Calculated properties

Compound, Space group, System, Functional, Remark, Result
Ag1 La1 Sb2, P4/nmm, "neutral Va_Sb center (4-fold site), 32-atom supercell, referenced to the pure elements", rev-vdW-DF2, doubtful: it includes the strain energy of another functional's geometry, formation enthalpy 1.92 eV
F6 In2 Zr1, C2/m, "O_F center (site 1 of 2), sublattice concentration 1/18", DFT (r2SCAN), -, total magnetic moment per cell 1 Bohr magnetons; highest spin magnetic moment among all atomic sites 0.130 Bohr magnetons
orthorhombic CuGeO3, -, "Sn_Cu center, sublattice concentration 1/6", r²SCAN+rVV10, "not the ground state; doubtful: the moment doesn't fit the electron count, so bands are partly filled on this k-mesh", total magnetic moment per cell 3.167 Bohr magnetons; highest spin magnetic moment among all atomic sites 0.555 Bohr magnetons
YZr3C2S2, P3m1, "N substituting for C (next to 6 Zr), 1 in 8", SevenNet-0 (machine-learned potential), -, substitution energy -1.07 eV
Mg1 O4 Si1 Zn1, Pmc2_1, "Cu_Mg center, sublattice concentration 1/4", hybrid DFT (HSE06), doubtful: it includes the strain energy of another functional's geometry, substitution energy 4.56 eV
wolframite-type InVO4, -, "Hf_In center, sublattice concentration 1/4", mBJ, -, total magnetic moment per cell 1 Bohr magnetons; highest spin magnetic moment among all atomic sites 0.858 Bohr magnetons
C2 Ti2 V1, C2/m, "neutral Va_V center, cell size N_atoms = 30", DFT (r2SCAN), -, "avg. 1NN radial relaxation around the defect (+ outward, − inward) 0.051 Å; largest host-atom relaxation distance 0.107 Å"
Co1 Ni1 Zn2, Fm-3m, -, DFT (r2SCAN), -, "near-Fermi-level density of states (DOS, window half-width ≈ 0.4 eV) 0.665 states/eV per atom"
Cu2Sb-type MnAlGe, P4/nmm, "Ti_Mn center, sublattice concentration 1/8", DFT-PBEsol, -, "near-Fermi-level density of states (DOS, window half-width ≈ 0.4 eV) 0.509 states/eV per atom; spin polarisation near the Fermi level -14.84 %; total magnetic moment per cell 13.91 Bohr magnetons; highest spin magnetic moment among all atomic sites 2.085 Bohr magnetons"
Co2 Nb1 V3, P4/mmm, -, DFT-PBEsol, -, theoretical energy gap 0.00 eV
Hf3 In3 Ti2, P6_3/mcm, -, hybrid DFT (HSE06), -, theoretical energy gap 0.00 eV
As1 Hf2 Ni9, P4/mmm, "Mo_Hf center, sublattice concentration 1/8", PET-OMat-S (machine-learned potential), -, substitution energy 2.28 eV
rock-salt SnTe, Fm-3m, "Fe substituting for Sn, 1 in 16", DFT-PBEsol, -, total magnetic moment per cell 4 Bohr magnetons; highest spin magnetic moment among all atomic sites 3.175 Bohr magnetons
Cs2PbCl6, P-3, -, DFT (r2SCAN), -, a-axis lattice constant 7.374 Å; c-axis length 6.166 Å
Ag1 B1 Pd1 Pt1, R3m, -, DFT (r2SCAN), -, "near-Fermi-level density of states (DOS, window half-width ≈ 0.2 eV) 0.209 states/eV per atom; average band velocity magnitude at E_F 7.794 10⁵ m/s"
Cl2 Cs2 F4 Ti1, C2/m, "Br_Cl center, sublattice concentration 1/8", DFT-PBEsol, "doubtful: the cells may differ in a second way, such as a distortion that only some of them made, so their differences needn't come from the stated change", a-axis lattice constant 11.27 Å; b 6.829 Å; c-axis length 7.357 Å; volumetric strain based on volume per atom 7.604 %
Ga1 In1 S1 Se2, R3m, "2D slab, number of layers: 3", rev-vdW-DF2, doubtful, WF 3.91 eV
Ir1 Nb2 S6, C2/m, -, r²SCAN+D3(BJ), -, cell volume per atom 19.3 Å³/atom
As1 Cu3 S4, P-43m, "Fe_Cu center, sublattice concentration 1/12", hybrid DFT (HSE06), -, substitution energy -0.51 eV
F6 K1 Re1, Fm-3m, -, TM, -, "near-Fermi-level density of states (DOS, window half-width ≈ 0.4 eV) 0.524 states/eV per atom; spin polarisation near the Fermi level 100 %; highest spin magnetic moment among all atomic sites 1.607 Bohr magnetons"
paraelectric α-K2ZnBr4, -, -, PBE0-1/3, -, theoretical widest band gap in the vicinity of the Fermi level 6.319 eV; theoretical HOMO-LUMO energy gap ΔE_HL 6.319 eV
Pd3 V1, Pm-3m, "Pt_Pd center, sublattice concentration 1/24", DFT-PBEsol, -, substitution energy -0.35 eV
SrMg2ScAu4, R-3m, "neutral Sc-on-Au antisite (4-fold site), 32-atom cell, from the pure elements", SOGGA, -, formation enthalpy 1.78 eV
Ga2 Y1 Zn1, P4/mmm, "neutral Va_Y center, cell size N_atoms = 32", DFT (r2SCAN), -, "near-Fermi-level density of states (DOS, window half-width ≈ 0.4 eV) 0.361 states/eV per atom"